Task: estimate the PBEsol result for the (010) facet of AuAlS₂ (gold aluminum sulfide) (#13) (3.5 Å thick layer).
Answer: electron affinity 3.58 eV

Q: What does BEEF-vdW give for Pt substituting for Ru in Ta2Ru (P-3m1) (1 in 12)?
A: The substitution energy is 0.42 eV.

Task: estimate the HSE06 result for strontium replacing lanthanum in intermetallic LaCoIn₅ (#123) (1-in-4 replacement) (remark: doubtful).
Answer: substitution energy 1.07 eV

Task: estimate the HSE06+D3(BJ) result for a sheet of PdZrWSe6 (Cm) (1 layer) (remark: doubtful: it includes the strain energy of another functional's geometry).
Answer: formation energy -0.53 eV per atom

Task: estimate the PBEsol result for B6Sb (R-3m).
Answer: volume 10.2 Å³ per atom

Q: What does r2SCAN give for Ti substituting for In (site 1 of 3) in ScIn3S6 (R3) (1 in 12)?
A: The theoretical widest gap near the Fermi level is 1.472 eV and the theoretical gap between filled and empty levels is 0.000 eV.

Task: estimate the HSE06 result for molybdenum replacing niobium (site 4 of 4) in Ta₂Nb₄C₃ (tantalum niobium carbide) (#8) (1-in-12 replacement).
Answer: density of states within about 0.4 eV of the Fermi level 0.256 states/eV per atom

Task: estimate the r2SCAN result for CuInSiSe₄ (#5).
Answer: volume 25.2 Å³ per atom